First-principles data

Within PBEsol, Si₄GeSn₃ [Cmm2, #35] (ε_biax = +3% in the (001) plane) is found to have an atomic volume of 26.1 Å^3/atom.
Within LDA, TaNbCo₆ [P4/mmm, #123] (remark: doubtful: the average over energy may be far from the value at the Fermi level itself, and can even change the other way) is found to have an electronic density of states near the Fermi level (within about 0.2 eV) of 0.965 states/eV per atom.